BiSb7Te12 in C2/m, Sn(Sb) center by the study of a defect (r2SCAN+rVV10, against HSE06's band edges) => defect's formation energy in mid-gap, under the growth that favours it -0.20 eV
Al4SnO7 in Pmn2_1, H(i) center by the study of a defect (r2SCAN, against HSE06's band edges) => defect's formation energy in mid-gap, under the growth that favours it 0.95 eV
CaSi2O5 in P-1, interstitial Cl by the study of a defect (r2SCAN, against HSE06's band edges) => defect's formation energy in mid-gap, under the growth that favours it 4.82 eV, interstitial's formation energy in mid-gap, from its element 3.62 eV
Bi7RhBr8 in P2_1/c, Na(i) center by the study of a defect (r2SCAN+rVV10, against HSE06's band edges) => defect's formation energy in mid-gap, under the growth that favours it 0.62 eV, interstitial's formation energy in mid-gap, from its element -1.94 eV